Calculated properties

A Cl atom (bonded to Hf, and to 2 Zn of the surface) of intact adsorbed HfCl4 on fluorinated wurtzite ZnO(10-10), with 11.9 F per nm² (coverage 0.75 per nm²) was studied in HSE06 ΔSCF on r2SCAN+rVV10 geometries (remark: not checked against measurements; the surface is metastable, as it has a lower form; at best metastable, as a reacted form is lower; a bond of the surface opens), where its Cl 2p3/2 core-electron binding energy shift (ΔCEBE) relative to Cl bound to Hf in an isolated HfCl₄ molecule equals 0.03 eV.
Within DD-r2SCAN, B on Be's site next to Li on Be's site in wurtzite BeO [P63mc] (in its lowest form at each charge) (remark: not checked against measurements) is found to have an algebraically smallest eigenvalue of P_ij, the elastic dipole tensor, in the +1 charge state with E_F at the valence-band edge (positive if the crystal expands) of 0.7 eV, a median eigenvalue of P_ij for q = +1 and E_F = E_v (positive = lattice expansion) of 4.4 eV and a largest elastic dipole eigenvalue at charge +1, Fermi energy at the valence-band maximum (positive if the lattice expands) of 8.0 eV.
Within r2SCAN+rVV10//rev-vdW-DF2, the reaction Mo(acac)3* → Mo(acac)2* + acac* on Mo(110) precovered with 3.4 C2H5 per nm² (1.75 nm² cell, acac: acetylacetonate) (remark: the same calculation in rev-vdW-DF2 missed its lab check on clean surfaces' barriers; it binds differently on the clean surface) is found to have a change in transition-state energy from the clean surface, with both energies relative to the gas of 2.26 eV.
Within PBE0-D3(BJ)//ωB97X-D3(BJ), the gas-phase ligand exchange AlH2Cl + SiH4 → AlH3 + SiH3Cl (remark: not checked against measurements) is found to have a 298 K reaction enthalpy of 76.4 kJ mol⁻¹.
a Na monomer on bare AlN(101̄0) was studied in GGA-PBEsol (remark: the same calculation in r2SCAN+rVV10 missed its lab check on barriers), where its minimum activation energy for surface diffusion by hopping equals 0.063 eV and its ΔE_hop, second easiest direction equals 0.724 eV.
Within HSE, a pair made of a cadmium substitutional on gallium and a magnesium substitutional on gallium in wurtzite GaN (net magnetization 1 μB (q = -1), 0 μB (q = -2)) (remark: the pair isn't bound at some charges) is found to have a generalised configuration coordinate offset ΔQ between the -1 and -2 charge states of 1.57 amu^½ Å and a largest atomic displacement between the -1 and -2 charge states of 0.10 Å.
Within ωB97M-V/C-PCM//B3LYP-D4, the aqueous cleavage of the Ge-Si bond of Ge(OH)F2-SiH3 (a cluster model of SiGe) by water (3 further explicit waters, in pure water, an alternative to the lowest path found, associative path) (remark: this method missed its lab check; rough, as a constrained structure stands in for a saddle; ωB97M-V's barriers for Ge and SiGe are far above those from measured etch rates) is found to have a maximum Gibbs energy rise from the reactants or any minimum to a later transition state at 25 °C of 210.9 kJ mol⁻¹.
Within r²SCAN, a Ga atom (bonded to 4 O; 2.73 Å from the defect) at interstitial H (charge +1; as a hydroxyl; nearest metals In at 2.6 Å, In at 2.6 Å, In at 2.6 Å, Ga at 2.7 Å and In at 2.8 Å) in amorphous InGaZnO_x (In/Ga/Zn molar ratio 3/1/1) (remark: such values missed their lab check; a learned potential made the glass; includes a lasting rearrangement of the glass) is found to have a quadrupole interaction constant C_Q of the ⁷¹Ga nucleus of 24.5 MHz and an electric field gradient asymmetry parameter of 0.23.
the first intermediate of Si-N bond cleavage by OH⁻ in the silicon nitride cluster model SiF₃-N(SiH₃)₂ in aqueous solution (6 further explicit waters, etchant at 1 mol/L, associative path; at this point: adduct) was studied in ωB97M-V/SMD//B3LYP-D4, where its Si–N(leaving group) Wiberg bond index equals 0.72, its charge of the central Si in Knizia's intrinsic atomic orbital scheme equals 1.93 e, its leaving-nitrogen IAO charge equals -1.33 e and its Si-O Wiberg bond order (new bond) equals 0.72.
A surface Ge atom (bonded to 4 Ge, and to Ti of the adsorbate; 1.7 Å below the adsorbate-free surface's top heavy atom) beside the adsorbed product of the step TiCl4 → TiCl3* + Cl* on bare Ge(100), with buckled dimers (p(2×2)) (coverage 0.78 per nm²) was studied in HSE06 ΔSCF on r2SCAN+rVV10 geometries (remark: its lab check passed, but had no case like this; a 3p hole stands in for the 3d one; the product may have lower forms), where its binding energy E_b of the germanium 3d5/2 level with respect to the vacuum level of the surface without adsorbates (calibrated to one measured line) equals 33.85 eV and its Ge 3d5/2 core-level shift with respect to the substrate line equals 0.02 eV.
Off-center O on Si's site in NiSi [Pnma] was studied in r2SCAN + defect scattering theory (remark: not checked against measurements), where its direction-averaged residual resistivity per atomic percent in the dilute limit equals 27.5 μΩ cm per at.%, its specific residual resistivity along the a axis (dilute limit) equals 18.7 μΩ cm per at.% and its residual resistivity increase per at.% of defects along [001], dilute limit equals 31.9 μΩ cm per at.%.
A C atom (bonded to O and 2 C; one of 2 alike) of intact adsorbed acetylacetone (enol) on F-terminated m-HfO₂(1̄11) (18.3 F nm⁻²) (at a coverage of 0.76/nm²) was studied in HSE06 ΔSCF on r2SCAN+rVV10 geometries (remark: not checked against measurements; the surface is metastable, as it has a lower form; a bond of the surface opens), where its ΔE_B C 1s vs. gas-phase Hacac C bonded to O and 2 C (C–O 1.25 Å, C–C 1.43–1.50 Å) equals 2.05 eV.
Within r2SCAN+rVV10 on rev-vdW-DF2 geometries, an ordered monolayer of the carboxylic acid C8H8O2 (R-COOH → RCOO* + ½ H2, R = benzyl) on bare Au(111) (3.43 molecules per nm², 1 per cell) (remark: this kind of calculation missed its lab check; such changes were mostly too negative; without the herringbone reconstruction) is found to have a Φ_coated − Φ_uncoated of -0.56 eV.
Within PBEsol on HSE06 geometries, a pair made of a magnesium substitutional on zirconium and a nitrogen substitutional on oxygen in monoclinic ZrO₂ (charge 0, spin 1/2, on the O site with 3 Zr at a mean 2.09 Å, about C1 symmetry, nucleus: Zr with 6 O at 2.05 to 2.31 Å and 1 N at 2.26 Å, 2.26 Å from the atom with the most spin) is found to have a C_Q(⁹¹Zr) of -29.7 MHz and a Voronoi atomic spin population ρ of 0.001 electrons.
gaseous ZnC7H17N3, the monomer of Zn3(C5H12N3)3(Et)3 (C5H12N3 has SMILES CN(C)C(=[N-])N(C)C) (from the solid, SG P1̄, 2 formula units in the primitive cell) was studied in rev-vdW-DF2, where its electric dipole moment equals 2.00 D.
a Ga vacancy with added 3 H near the interface of SiO2 on the polar faces of GaN (in the GaN, 3.3 Å away from interface 1 with SiO₂, gallium face (0001)) was studied in HSE (remark: one site in one model), where its integrated spin density in charge state 0 equals 0.00 μ_B.
nitrogen in-diffusion at Cu(100) (weakest-bound of 3 N adatoms per supercell (5.1 atoms/nm²), from its preferred subsurface site in the top 2.15 Å to its preferred site 2.15 to 4.3 Å below the surface, others still adsorbed) was studied in BEEF-vdW on rescaled rev-vdW-DF2 geometries (remark: not checked against measurements; not the effective barrier, as the route passes a lower minimum that would trap the atom), where its transition-state energy relative to the initial state, excluding zero-point energy equals 1.18 eV.
A pair made of a hafnium substitutional on aluminum and the hydrogen interstitial in α-Al₂O₃ (charge +1, spin 1/2, about C1 symmetry, nucleus: O with 3 Al at 1.86 to 1.99 Å, 1 Hf at 2.00 Å and 1 H at 2.10 Å, 2.1 Å from the atom with the most spin, mean of 2 alike) was studied in PBEsol on HSE06 geometries (remark: this charge is never the stable one), where its ¹⁷O Fermi contact term equals -5.71 MHz, its ¹⁷O dipolar hyperfine coupling T (A∥ = a_iso + 2T) equals -7.87 MHz and its Voronoi atomic spin population ρ equals 0.044 electrons.
the protolytic elimination of HCl from GeCl₂(OCH₃)₂ + CH₃OH to form GeCl(OCH₃)₃ in the gas phase was studied in CCSD(T)//ωB97X-D3(BJ) (remark: the same calculation in ωB97M-V missed its lab check on activation energies; its basis overbinds saddles with such heavy atoms, so the barrier is probably too low), where its 298 K activation enthalpy for the singlet channel measured from the separated-reactant asymptote equals 53.7 kJ mol⁻¹.
The recoil ejection of Si from the surface of Si(100)-(2×1), with one Br on each dimer atom (kick along the outward normal to the Si atom, which has 4 Si-Si bonds to the surface and lies 3.31 Å below the highest atom, 1.18 nm² cell at 0 K, one trajectory after a recoil of 17.93 eV) was studied in r2SCAN molecular dynamics, where its potential energy gained by the system at time 116.45 fs equals 12.94 eV.
An O atom (bonded to 2 In and 2 Ga; 3.18 Å from the defect) at an O vacancy holding one H (charge +1; as H on metal; the missing O was bonded to 2 Ga and 1 Zn; nearest metals Ga at 1.8 Å, Ga at 1.9 Å, Zn at 2.2 Å, Ga at 2.9 Å and Zn at 3.4 Å) in amorphous InGaZnO_x (In/Ga/Zn molar ratio 1/3/2) was studied in HSE06 on r2SCAN geometries (remark: such values missed their lab check; a learned potential made the glass), where its C_Q (e²qQ/h) of ¹⁷O equals -3.53 MHz.
Within r²SCAN, an In atom (neighbours O at 2.16, 2.17, 2.18, 2.19, 2.24 and 2.27 Å; nearest metal In at 3.01 Å) in amorphous InZnO_x (In/Zn = 5/1) (defect-free, melt-quenched sample 3) (remark: not checked against measurements; a learned potential made the glass) is found to have an In 1s BE shift (initial state only) vs. mean In BE of the defect-free film of -0.13 eV.
Within HSE06 ΔSCF, an N atom (bonded to 2 Ga at 1.87 to 1.98 Å and 2 Al at 1.92 to 1.94 Å; 3.3 Å from the defect's centre; 4.1 Å into the Al0.25Ga0.75N from the interface at the Ga face (0001) of Al0.25Ga0.75N) at an N vacancy (charge +3; 4.0 Å into the Al0.25Ga0.75N from the interface at the Ga face (0001) of Al0.25Ga0.75N) in a stack of (0001) Al₀.₂₅Ga₀.₇₅N capped with Al₂O₃ (remark: atoms' shifts narrowly missed their lab check; one small model of the interface; the glass has partly ordered) is found to have a N 1s binding energy shift referenced to the average in the interior of defect-free Al₀.₂₅Ga₀.₇₅N of 1.34 eV.
a free-standing (100) film of 6 cation layers cut from polar orthorhombic (Pca21) ZrO2 (polar axis c, 1×2 cell, bare, doped with 1 Hf for Zr per 51 Å² cell, dopants in the second cation layer) was studied in PBEsol on r2SCAN+rVV10 geometries (remark: the same calculation in r2SCAN+rVV10 missed its lab check; the doped film is only metastable; the doped film is only metastable with the dopants in the middle), where its segregation energy from the film's middle (negative if favorable) equals 0.013 eV per Hf.
Within LC-ωPBE-D3(BJ)/SMD//B3LYP-D4, the aqueous cleavage of the Si-O bond of Si(OH)2-O in the ring Si(OH)2O(Si(OH)2O)2 (a cluster model of strained SiO2) by HF2⁻ (microsolvated by 3 extra waters, 1 mol/L etchant, associative route) (remark: this method missed its lab check) is found to have a Gibbs free energy change for forming the intermediate adduct from the separated reactants at 25 °C of 18.1 kJ mol⁻¹.
Within r²SCAN, an O vacancy near the amorphous SiO₂/β-Ga₂O₃(2̄01) interface (1.0 Å from interface 1 on the β-Ga₂O₃ side, 3-fold Ga-coordinated site) (remark: one site in one model; shallow levels aren't counted) is found to have a preferred charge state for Fermi level at VBM (β-Ga₂O₃) of 2 e and a stable charge state q for E_F at conduction-band minimum of β-Ga₂O₃ of 0.00 e.
An O atom (bonded to 3 In and 1 Ga; to 2 In and 1 Ga without the defect; 3.14 Å from the defect) at an O vacancy holding two H (charge 0; as one H on metal and a hydroxyl; the missing O was bonded to 3 In; nearest metals In at 2.0 Å, In at 2.2 Å, In at 2.3 Å, Zn at 3.0 Å and In at 3.2 Å) in am-InGaZnO₄ was studied in HSE06 on r2SCAN geometries (remark: such values missed their lab check; a learned potential made the glass; includes a lasting rearrangement of the glass; the sign means little, as η is near 1), where its C_Q (e²qQ/h) of ¹⁷O equals 2.08 MHz.
the gas-phase protolysis Ru(Me-amd)2(CO)2 + (CH3)3CNH2 → Ru((CH3)3CNH)(Me-amd)(CO)2 + HMe-amd (HMe-amd: N,N'-dimethylacetamidine, Me-amd: N,N'-dimethylacetamidinate) was studied in ωB97X-D3(BJ), where its first reactant's reacting Ru–N bond length equals 2.09 Å, its Mayer bond index for the Ru-N bond that reacts in the first reactant equals 1.02, its q_Hirshfeld(Ru) in the first reactant equals 0.42 e, its R_H–N (reacting bond in reactant 2) equals 1.02 Å and its Mayer bond order of the reacting H-N bond in the second reactant equals 0.99.
Within r2SCAN+rVV10, the etch step (*O)2SiF2 + HF(g) + NH3(g) → (*O)SiF3 + *OH + NH3(g) (HF breaking the Si-O back bond, with NH3 as the proton's relay; once the site has reacted with 1 HF) on OH-terminated α-cristobalite SiO₂(101) (4.9 single silanols/nm²) (1.63 nm² slab cell) (remark: a proton is already shared or passed in the adsorbed state) is found to have a zero-point-energy correction to the reactant co-adsorption energy before reaction of 0.26 eV.
Within binary-encounter-Bethe (BEB) theory on G0W0 levels//ωB97X-D3(BJ), gaseous SnCl(NMe2)2 (name: chlorobis(dimethylamido)tin) (remark: not checked against measurements) is found to have a Maxwellian electron-impact ionization rate coefficient at T_e = 2 eV of 1e-15 m³/s, a Maxwellian electron-impact ionization rate coefficient at T_e = 3 eV of 6.9e-15 m³/s, a Maxwellian electron-impact ionization rate coefficient at T_e = 5 eV of 3.9e-14 m³/s and a Maxwellian electron-impact ionization rate coefficient at T_e = 10 eV of 1.9e-13 m³/s.
the reactant complex of the gas-phase oxidative addition Rh(C2H4)(acac) + HBr → RhH(C2H4)(acac)Br (singlet; acac: acetylacetonate) was studied in ωB97X-D3(BJ), where its entropy minus the summed entropies of the isolated reactants, all at 1 bar and 298 K equals -142.1 J/(mol K) and its Hirshfeld fragment charge (first reactant) equals -0.19 e.
Within optB88-vdW//rev-vdW-DF2, N₂H₄* decomposition to NH₂NH* and H* on the (211) face of rhodium carrying 1.7 acetylacetonate groups per square nanometer (1.78 nm² cell, acac: acetylacetonate) (remark: the same calculation in rev-vdW-DF2 missed its lab check on clean surfaces' barriers; the clean surface's cell may differ in width) is found to have a change in transition-state energy from the clean surface, with both energies relative to the gas of 0.05 eV.